First-principles data

Calculations on the (100) facet of BaCaGe in Pnma, No. 62 (12.7 Å film) with r2SCAN+SOC yield a computed electronic band gap of 0.00 eV.